| formula | method | remark | work function of the metal surface exposed by separating the interface [eV] | work of adhesion W_ad for rigid separation [J m-2] |
|---|---|---|---|---|
| Cr3Rh/ZrO2 | r2SCAN meta-GGA | a learned potential made the glass | 4.20 | 3.00 |
| In3Ti on amorphous ZrO2 | r2SCAN meta-GGA | a learned potential made the glass | 3.88 | 0.879 |
| Ta3Mo/Al2O3 | r2SCAN meta-GGA | a learned potential made the glass | 3.91 | 2.74 |
| NbZr/HfO2 | r2SCAN meta-GGA | a learned potential made the glass | 3.57 | 3.46 |